SeI2 (P42/mnm) was studied in optB86b-vdW, where its atomic volume equals 40 Å³ per atom.

V2FeSi6 (C222) was studied in GGA-PBE, where its formation energy equals -0.4 eV/atom.

CaMgNi4 (F-43m) was studied in GGA-PBEsol, where its atomic volume equals 14 Å³ per atom.

Co₂O(AsO₄) (C2/c) was studied in r²SCAN+U, where its computed smallest valence-to-conduction band separation at the same k-point equals 1.47 eV.